Simulation summary

Within r2SCAN+SOC, Co2 Si1 in No. 225 is found to have a near-Fermi-level density of states (DOS, window half-width ≈ 0.2 eV) of 1.259 states/eV per atom, a highest spin moment of any atom of 0.484 μB and a largest magnitude of the atomic orbital moment μ_L of 0.035 μB.
Within LDA, Au2 Sc1 Zn1 in No. 123 is found to have a near-Fermi-level density of states (DOS, window half-width ≈ 0.2 eV) of 0.429 states/eV per atom and an average electron speed at the Fermi level of 6.894 10⁵ m/s.
Al2 Mo3 Ru3 in No. 155 was studied in r²SCAN, where its near-Fermi-level density of states (DOS, window half-width ≈ 0.2 eV) equals 0.738 states/eV per atom.
Within HSE, Au1 Lu1 Ni4 in No. 216 (constrained to the HfNi4Au lattice) is found to have a near-Fermi-level density of states (DOS, window half-width ≈ 0.2 eV) of 0.459 states/eV per atom.